Formula & Symmetry & System & Functional & Remark & Result \\
\hline
IrNiSi4 & R-3m & (11-20)-oriented surface, film thickness 3.9 Å & rev-vdW-DF2 & - & average DOS within approximately ±0.2 eV of the Fermi level 0.447 states/eV per atom \\
CaAg2GaS4 & I-42m & - & hybrid DFT (HSE06) & - & average DOS within approximately ±0.2 eV of the Fermi level 0.239 states/eV per atom \\
Au2Cu3 & - & (001) film, about 15 Å thick & hybrid DFT (HSE06) & - & average DOS within approximately ±0.2 eV of the Fermi level 0.219 states/eV per atom \\
Fe6Co2N & I4/mmm & (101)-oriented surface, film thickness 16.5 Å & DFT (PBEsol) & - & average DOS within approximately ±0.2 eV of the Fermi level 0.961 states/eV per atom; DOS spin polarization near EF -40.51 %; maximum atom-resolved spin moment 2.368 μB \\
Ta2Mo & C2/m & (100)-oriented surface, film thickness 12.0 Å & DFT (r2SCAN) & doubtful & average DOS within approximately ±0.2 eV of the Fermi level 1.094 states/eV per atom \\
IrCo3Ni & R3m & (11-20)-oriented surface, film thickness 7.7 Å & DFT (r2SCAN) & - & average DOS within approximately ±0.2 eV of the Fermi level 0.904 states/eV per atom; DOS spin polarization near EF -56.16 %; maximum atom-resolved spin moment 2.124 μB \\
MoPt3 & Pmmm & (110)-oriented surface, film thickness 6.8 Å & hybrid DFT (HSE06) & - & average DOS within approximately ±0.2 eV of the Fermi level 0.592 states/eV per atom \\
Zr3Mn3Ge2Si & - & (10-10) film, about 11 Å thick (on the ordered crystal's own axes) & DFT (r2SCAN) & - & average DOS within approximately ±0.2 eV of the Fermi level 0.586 states/eV per atom; DOS spin polarization near EF -9.49 %; maximum atom-resolved spin moment 3.420 μB \\
InGa2Te4 & I-42m & - & hybrid DFT (HSE06) & - & average DOS within approximately ±0.2 eV of the Fermi level 0.305 states/eV per atom \\
V2MoRu3 & P4/mmm & (101)-oriented surface, film thickness 11.1 Å & DFT (PBEsol) & - & average DOS within approximately ±0.2 eV of the Fermi level 0.801 states/eV per atom; DOS spin polarization near EF 13.24 %; maximum atom-resolved spin moment 1.284 μB \\
CaMgGa3 & I-4m2 & (100)-oriented surface, film thickness 4.2 Å & hybrid DFT (HSE06) & - & average DOS within approximately ±0.2 eV of the Fermi level 0.335 states/eV per atom \\
Cu2GeSeTe2 & Imm2 & (010)-oriented surface, film thickness 12.3 Å & rVV10 & doubtful & average DOS within approximately ±0.2 eV of the Fermi level 0.304 states/eV per atom \\
Hf6Al2N & Fm-3m & (111)-oriented surface, film thickness 20.1 Å & r2SCAN+SOC & - & average DOS within approximately ±0.2 eV of the Fermi level 0.883 states/eV per atom \\
Au2Al & - & (110)-cut slab, t ≈ 10 Å, outermost Au atoms replaced with Ag & hybrid DFT (HSE06) & - & average DOS within approximately ±0.2 eV of the Fermi level 0.211 states/eV per atom \\
WRu2Zn & Fm-3m & - & vdW-DF3-opt1 & - & average DOS within approximately ±0.2 eV of the Fermi level 0.166 states/eV per atom; Fermi velocity averaged over the Fermi surface 4.819 10⁵ m/s \\
Rh3In & I4/mmm & (100)-oriented surface, film thickness 3.9 Å & DFT (r2SCAN) & - & average DOS within approximately ±0.2 eV of the Fermi level 1.393 states/eV per atom \\
IrRhAl4 & C2/m & (010)-oriented surface, film thickness 3.6 Å & DFT (PBEsol) & doubtful & average DOS within approximately ±0.2 eV of the Fermi level 0.402 states/eV per atom \\
Y4AgAl3 & - & (110)-cut slab, t ≈ 10 Å, outermost Al atoms replaced with In & HISS & - & average DOS within approximately ±0.2 eV of the Fermi level 0.524 states/eV per atom \\
Nb3V4Sn2 & P-3m1 & - & hybrid DFT (HSE06) & - & average DOS within approximately ±0.2 eV of the Fermi level 0.806 states/eV per atom \\
VMoC & P3m1 & (11-20)-oriented surface, film thickness 5.9 Å & optB88-vdW & - & average DOS within approximately ±0.2 eV of the Fermi level 0.977 states/eV per atom \\
MgZr2Mo & P4/mmm & (110) surface, 7.2 Å film & r2SCAN+SOC & - & average DOS within approximately ±0.2 eV of the Fermi level 1.131 states/eV per atom \\
Ta2WCu & P4/mmm & (110)-oriented surface, film thickness 11.5 Å & DFT (r2SCAN) & doubtful & average DOS within approximately ±0.2 eV of the Fermi level 0.757 states/eV per atom \\
CeCoSb2 & P4/nmm & - & PBEsol+SOC & - & average DOS within approximately ±0.2 eV of the Fermi level 1.134 states/eV per atom; maximum atom-resolved spin moment 0.992 μB; maximum absolute m_orb over all atomic sites 0.110 μB \\
MnFe2Co3 & Cmmm & (010) surface, 4.0 Å film & DFT (r2SCAN) & - & average DOS within approximately ±0.2 eV of the Fermi level 0.625 states/eV per atom; DOS spin polarization near EF -50.58 %; maximum atom-resolved spin moment 3.588 μB \\